{"compound": "InGaZnO₄ (amorphous, quench rate = 3 K/ps)", "system": "O atom (bonded to 1 In, 1 Ga and 1 Zn; to 1 In and 1 Ga without the defect; 2.62 Å from the defect) at an O vacancy holding two H (charge 0; as two H on metals; the missing O was bonded to 2 In, 1 Ga and 1 Zn; nearest metals Ga at 1.7 Å, Zn at 2.0 Å, In at 2.2 Å, In at 2.6 Å and Zn at 3.3 Å)", "method": "DFT (r2SCAN)", "remark": "not checked against measurements; a learned potential made the glass; with the core hole its sign may differ", "initial-state O 1s binding-energy shift (relative to its element's mean in the defect-free film) [eV]": -0.66, "initial-state O 1s binding-energy shift (relative to the same atom without the defect) [eV]": -0.01}